Simulation summary

Sc2GeTe [R3m] by DFT-LDA => calculated VBM–CBM gap 0.00 eV
AlIrS [Pmn2_1] by HSE => calculated VBM–CBM gap 1.25 eV
Sn3SiGe4 [Cm], +3% [001] uniaxial strain, lateral dimensions fixed by vdW-DF3-opt2 => calculated VBM–CBM gap 0.00 eV
NiYGe [P4/nmm] by TM => calculated VBM–CBM gap 0.00 eV
VPd [Pm-3m] by GGA-PBEsol => calculated VBM–CBM gap 0.00 eV
wurtzite BeS, -0.75% equibiaxial strain in (11-20) by HSE => calculated VBM–CBM gap 4.61 eV; vs observed: unstrained BeS (F-43m): band gap 5.5 eV
rock-salt ZnO [Fm-3m], +0.75% uniaxial strain along [001] by mTASK => calculated VBM–CBM gap 2.19 eV; vs observed: unstrained ZnO (P63mc): band gap 3.2 eV (bulk)
SnGaMg6 [P4/mmm] by HSE03 => calculated VBM–CBM gap 0.00 eV
Ga2In2NAs3 [P3m1] by HSE => calculated VBM–CBM gap 0.00 eV
Al9Y2Sr [R-3m] by M06-SX => calculated VBM–CBM gap 0.00 eV
InPd3 [Pm-3m], -0.75% equibiaxial strain in (111) by DFT-LDA => calculated VBM–CBM gap 0.00 eV
GaAlIn2As2Sb2 [Pm] by GW (G0W0@r2SCAN) => calculated VBM–CBM gap 0.61 eV